DFT results

| compound | space group | case | functional | remark | ΔE_f [eV] |
|---|---|---|---|---|---|
| TaNbO5 | Pm, monoclinic | neutral O vacancy (V_O) (next to 2 Nb and 1 Ta), pure-element reservoirs, 28-atom supercell | PBE | doubtful: it includes the strain energy of another functional's geometry | 5.19 |
| PtZn2 | Fm-3m, cubic | neutral Pt vacancy (V_Pt), Zn-rich case, periodic cell with 24 atoms | PBE | doubtful | 0.73 |
| TiMoSSe3 | P3m1, trigonal | neutral Ti vacancy (V_Ti) (next to 6 Se), pure-element reservoirs, 36-atom supercell | vdW-DF-cx | doubtful: it includes the strain energy of another functional's geometry | 4.71 |
| Sb2STe2 | P1, triclinic | neutral Te antisite on the Sb site (Te_Sb) (site 3 of 6), pure-element reservoirs, 30-atom supercell | r2SCAN+D3(BJ) | doubtful: it includes the strain energy of another functional's geometry | 1.07 |
| BiSbSeTe2 | - | neutral Te vacancy (V_Te) (next to 2 Bi and 1 Sb) in a sheet, pure-element reservoirs, 20-atom supercell | PET-OMat-S (machine-learned potential) | - | 1.47 |
| PtNiSi2 | Pmc21 | neutral Ni vacancy, 32-atom cell, from the pure elements | AM05 | doubtful: it includes the strain energy of another functional's geometry | 1.98 |
| Y2ScInN4 | R3m | neutral Sc-on-In antisite, 32-atom cell, from the pure elements | LDA | doubtful: it includes the strain energy of another functional's geometry | -4.30 |
| Sc2GaAlO6 | R3, rhombohedral | neutral O vacancy (V_O) (site 2 of 2), pure-element reservoirs, 40-atom supercell | r2SCAN | - | 6.56 |
| Sc2MnGeTe5 | P3m1, trigonal | neutral Mn vacancy (V_Mn), pure-element reservoirs, 36-atom supercell | LDA | doubtful: it includes the strain energy of another functional's geometry | -0.75 |
| MgCr2O4 | I41/amd, tetragonal | neutral Mg vacancy (V_Mg), pure-element reservoirs, 28-atom supercell | r2SCAN | - | 7.08 |
| Ti4VCrC4 | C2/m, monoclinic | neutral Cr antisite on the Ti site (Cr_Ti) (site 1 of 2), pure-element reservoirs, 30-atom supercell | PET-OMat-S (machine-learned potential) | - | 1.05 |
| Si9C | R3m, rhombohedral | neutral Si vacancy (V_Si) (site 8 of 9), C-rich case, periodic cell with 40 atoms | SevenNet-l3i5 (machine-learned potential) | - | 2.01 |
| BaAl4 | I4/mmm, tetragonal | neutral Al vacancy (V_Al) (4-fold site), Ba-rich case, periodic cell with 25 atoms | PBE+D4 | doubtful: it includes the strain energy of another functional's geometry | 1.05 |
| Ge2SSe | - | neutral Ge-on-S antisite in a sheet, 36-atom cell, from the pure elements | PBEsol | - | 2.34 |
| Au | Im-3m | neutral O interstitial, 32-atom cell, from the pure elements | r2SCAN+D4 | doubtful: it includes the strain energy of another functional's geometry | 1.13 |
| HfTiNb2N4 | Pmm2, orthorhombic | neutral Ti vacancy (V_Ti), pure-element reservoirs, 32-atom supercell | PBEsol | - | 4.17 |
| rock salt ZrN | Fm-3m, cubic | neutral N interstitial (N_i), N-rich case, periodic cell with 32 atoms | LDA | doubtful: it includes the strain energy of another functional's geometry | 2.11 |
| TaMo2ReS8 | Pmm2, orthorhombic | neutral Re interstitial (Re_i), pure-element reservoirs, 24-atom supercell | PET-MAD-S 1.6 (machine-learned potential) | doubtful: it includes the strain energy of another functional's geometry | 4.07 |
| CsCl-type CsBr | Pm-3m | neutral Cs vacancy, 32-atom cell, Br-rich | PBEsol | - | 0.64 |
| Sc2GaN3 | Immm | neutral N vacancy (site 2 of 2), 30-atom cell, from the pure elements | PBEsol | doubtful: it includes the strain energy of another functional's geometry | 3.11 |
| In2Ga3AlAs6 | Cm | neutral As vacancy (site 6 of 6), 36-atom cell, from the pure elements | MACE-MPA-0 (machine-learned potential) | - | 3.43 |
| Ga4Al3As7 | Cm, monoclinic | neutral Al antisite on the As site (Al_As) (site 3 of 7), pure-element reservoirs, 42-atom supercell | SevenNet-l3i5 (machine-learned potential) | - | 2.36 |
| ordered Sn0.25Si0.75O2 | C2, monoclinic | neutral O vacancy (V_O) (site 2 of 4), pure-element reservoirs, 24-atom supercell | SevenNet-l3i5 (machine-learned potential) | - | 5.04 |
| HfTa4C5 | Immm, orthorhombic | neutral C interstitial (C_i), pure-element reservoirs, 30-atom supercell | PET-OMat-S (machine-learned potential) | - | 4.99 |
| ordered Ta0.75Nb0.25S2 | Cm, monoclinic | neutral Ta vacancy (V_Ta) (site 1 of 2), pure-element reservoirs, 24-atom supercell | PBE+D3(BJ) | - | 5.87 |
| 8H-ZnS | - | neutral Zn vacancy (V_Zn) (site 2 of 4), S-rich case, periodic cell with 48 atoms | r2SCAN | - | 2.67 |
| SnSiGe2 | R3m | neutral Sn-on-Si antisite (site 2 of 2), 32-atom cell, from the pure elements | PET-OMat-S (machine-learned potential) | - | -0.09 |
| GeSi5N8 | Pm | neutral Si vacancy (site 4 of 5), 28-atom cell, from the pure elements | PBE | - | 11.14 |
| ZrHfS2Se2 | P-3m1, trigonal | neutral S antisite on the Se site (S_Se), pure-element reservoirs, 24-atom supercell | LDA | doubtful: it includes the strain energy of another functional's geometry | -0.55 |
| Si2CGe | P-4m2, tetragonal | neutral F at an interstitial site (F_i), pure-element reservoirs, 32-atom supercell | PBEsol | - | -1.73 |
| Sn2GeSe6 | C2/m | neutral Sn vacancy, 27-atom cell, from the pure elements | LDA | doubtful: it includes the strain energy of another functional's geometry | 1.88 |
| WZrS4 | P-6m2, hexagonal | neutral W interstitial (W_i), pure-element reservoirs, 24-atom supercell | PBE+D3(BJ) | - | 0.26 |